formula; case; functional; remark; result
the gas-phase ligand exchange MoOCl3 + SiH(CH3)3 → MoH(O)Cl2 + SiCl(CH3)3; -; transition-state theory with Eckart tunneling on PW6B95-D3(BJ)//ωB97X-D3(BJ); not checked against measurements; "common logarithm of the high-pressure limiting rate coefficient in cm³ molecule⁻¹ s⁻¹ at 100 °C -18.7; common logarithm of the high-pressure limiting rate coefficient in cm³ molecule⁻¹ s⁻¹ at 200 °C -18.0; common logarithm of the high-pressure limiting rate coefficient in cm³ molecule⁻¹ s⁻¹ at 300 °C -17.6; common logarithm of the high-pressure limiting rate coefficient in cm³ molecule⁻¹ s⁻¹ at 400 °C -17.3"
amorphous Si3N4 with 4.3 NH2 and 4.3 NH per nm²; "reaction [CHO2]* + Ru(EtCp)2 → EtCp* + [CHO2]Ru(EtCp) (Ru(EtCp)2 = bis(ethylcyclopentadienyl)ruthenium) at a full inhibitor layer of HCOOH (bound by HCOOH + NH2* → CHO2* + NH3; 4.3 per nm²), less one molecule per cell,, 1.16 nm² cell"; rev-vdW-DF2//r²SCAN+rVV10; "not checked against measurements; a higher saddle may lie on the way; from a constrained structure, not a true saddle; its edge-sharing tetrahedra may be unusually reactive; one patch of a glass that a learned potential made; the slab has a lower form"; transition-state energy referenced to the reactants at infinite separation 3.23 eV
silicon-I; Ge–Si complex (Ge_{Si}–Si_{i}), charge state +1, total spin 1/2, point group approx. Cs; r²SCAN on HSE06 geometries; this charge is never the stable one; "total net spin on germanium atoms 0.01 electrons; total net spin on silicon atoms 0.98 electrons"
gas-phase reaction Al(C2H5)2(EtCp) → AlH(C2H5)(EtCp) + C2H4; -; ωB97M-V//PBE0-D3(BJ); this method missed its lab check; heat of reaction, ΔH, at 298 K 115.8 kJ mol⁻¹
the aqueous oxidation of the Ge-Si bond of Ge(OSiH3)3-SiH3 (a cluster model of SiGe under its native oxide) by HO2⁻; 3 further explicit waters, etchant at 1 mol/L, multistep oxidation; ωB97M-V/C-PCM//B3LYP-D4; "this method missed its lab check; the vibrations don't confirm a saddle"; relative Gibbs energy of TS1 (Ge-O formation, 25 °C, separated reactants taken as zero) 23.1 kJ mol⁻¹
reaction Rh(EtCp)(cod)* → Rh(cyclo[CH2CH2CHCHCH2CHCHCH])(EtCp)* + H* on Rh(111); cod: 1,5-cyclooctadiene; rev-vdW-DF2; this method missed its lab check; "E_TS − E_IS, with the adsorbed reactant as initial state 0.65 eV; transition-state energy referenced to the vapor-phase reactant -0.91 eV"
SiO2(101) (α-cristobalite) with a surface hydroxyl density of 4.9 nm⁻² in the form of single silanols; etch step (*O)3SiH + H2O(g) → (*O)2SiH(OH) + *OH (H2O breaking the Si-O back bond), 1.63 nm² surface cell; r²SCAN+rVV10; -; "q_Bader(Si, reacting atom) at the TS 3.23 e; q_Bader(H, reacting atom) at the TS 0.65 e"
Co-doped Cu Σ5 (210)[001] symmetric tilt grain boundary (fcc); A = 0.86 nm² per solute; GGA-PBEsol; the same calculation in r2SCAN missed its lab check; E_seg at the most favorable segregation site, relative to a substitutional site in bulk Cu (negative if bound) 0.12 eV